First-principles data

[r²SCAN+rVV10] a-Si3N4 with coverages of 4.3 nm⁻² for F and 4.3 nm⁻² for NH, etch step (*N)2SiF2 + HF(g) + HF(g) → (*N)SiF3 + *NH + HF(g) (HF breaking the Si-N back bond, with a second HF as the proton's relay; once the site has reacted with 1 HF), Si center, neighbors before reaction F (1.58 Å), F (1.58 Å), N (1.72 Å) and N (1.74 Å), scission of the 1.72 Å bond, 1.16 nm² cell (remark: one patch of a glass that a learned potential made; one site of one small amorphous model; the surface is metastable, as it has a lower form): highest occupied level of the slab (before the step, relative to vacuum) = -6.28 eV, lowest unoccupied level of the slab (before the step, relative to vacuum) = -2.10 eV
[r²SCAN+rVV10] α-cristobalite SiO2(101) surface with 4.9 NH2/nm², reaction NH2* + aniline → NHPh* + NH3 (surface group's replacement), lateral cell size 1.63 nm² (remark: the surface is metastable, as it has a lower form): highest occupied level of the slab (before the step, relative to vacuum) = -5.93 eV, lowest unoccupied level of the slab (before the step, relative to vacuum) = -0.50 eV, highest occupied level of the slab (after the step, with any gaseous product gone, relative to vacuum) = -5.04 eV, lowest unoccupied level of the slab (after the step, with any gaseous product gone, relative to vacuum) = -0.91 eV
[r²SCAN+rVV10] amorphous HfO2 with no terminating surface groups, full inhibitor layer of aniline (bound by aniline → C6H6N* + H*), surface cell area 1.19 nm², 1.7 molecules nm⁻² (remark: one patch of a glass that a learned potential made): highest occupied level of the slab (relative to vacuum) = -5.13 eV, lowest unoccupied level of the slab (relative to vacuum) = -2.08 eV
[r²SCAN+rVV10] Si(111), with one H on each top Si atom, etch step (*Si)3Si• + Br2(g) → (*Si)3SiBr + Br(g) (the dangling bond taking Br from Br2), 1.15 nm² cell (remark: its k-points omit Γ, so the gap may be too wide): highest occupied level of the slab (before the step, relative to vacuum) = -5.06 eV, lowest unoccupied level of the slab (before the step, relative to vacuum) = -3.96 eV, highest occupied level of the slab (after the step, with any gaseous product gone, relative to vacuum) = -5.25 eV, lowest unoccupied level of the slab (after the step, with any gaseous product gone, relative to vacuum) = -3.82 eV
[HSE06//r²SCAN+rVV10] fluorinated bixbyite In2O3(111), with 3.4 bridging F per nm², A = 1.78 nm² per surface cell: highest occupied level of the slab (relative to vacuum) = -7.94 eV, lowest unoccupied level of the slab (relative to vacuum) = -5.20 eV
[r²SCAN+rVV10] H-Ge(111) surface with each top Ge atom singly terminated, etch step (*Ge)3GeH + HCl(g) → (*Ge)2GeHCl + *GeH (HCl breaking the Ge-Ge back bond), 1.25 nm² slab model (remark: its k-points omit Γ, so the gap may be too wide): highest occupied level of the slab (before the step, relative to vacuum) = -4.69 eV, lowest unoccupied level of the slab (before the step, relative to vacuum) = -3.21 eV